Simulation summary

Crystal & Space group & Theory & Remark & Highest phonon wavenumber at q = 0 (without LO–TO splitting) [cm^-1] \\
\hline
GaVC2 & R3m & MACE-MPA-0 (machine-learned potential) & without LO-TO splitting & 628 \\
magnesium germanium nitride (MgGeN2) & P3m1, #156 & GGA-PBEsol & without LO-TO splitting & 832 \\
Al5GaN6 & P31m & SevenNet-l3i5 (machine-learned potential) & without LO-TO splitting & 717 \\
TlCsClBr & P4mm, #99 & PET-OMAD-S (machine-learned potential) & without LO-TO splitting & 121 \\
Al2CS & R3m, #160 & PET-MAD-S 1.6+D3(BJ) (machine-learned potential) & without LO-TO splitting & 751 \\
WAlN2 & P3m1 & MACE-MPA-0 (machine-learned potential) & without LO-TO splitting & 654 \\
hafnium titanium nitride (HfTi2N3) & I4/mmm, #139 & GGA-PBEsol & without LO-TO splitting & 622 \\
Ta2NbRu3 & P4/mmm & GGA-PBE & without LO-TO splitting & 195 \\